| Crystal | Space group | Case | Theory | Remark | Result |
|---|---|---|---|---|---|
| Ni6 Pt1 Zn2 | #12 | - | GGA-PBEsol | - | density of electronic states g(E) within roughly 0.2 eV on either side of the Fermi level 1.190 states/eV per atom; spin polarization near the Fermi level -52.42 %; Hill shear modulus 76.94 GPa; Young's modulus (Voigt–Reuss–Hill average) 205.5 GPa; largest atomic spin magnetic moment 0.366 μ_B; Poisson's ratio (Hill) 0.336 |
| TaNbMo2 | P4/mmm | Hf substituting for Ta, 1 in 8 | HSE | - | substitution energy 0.75 eV |
| Sn3Si4C3 | Cm | neutral Si vacancy (next to 3 Si), 30-atom cell, from the pure elements | HSE | doubtful: it includes the strain energy of another functional's geometry | formation energy 1.55 eV |
| L10 CoPt | - | Al incorporated on the Co sublattice, substitution level 1/16 | r²SCAN | - | density of electronic states g(E) within roughly 0.4 eV on either side of the Fermi level 0.752 states/eV per atom; spin polarization near the Fermi level -62.52 %; net magnetic moment of the simulation cell (spin only) 36.8 μ_B; largest atomic spin magnetic moment 2.226 μ_B |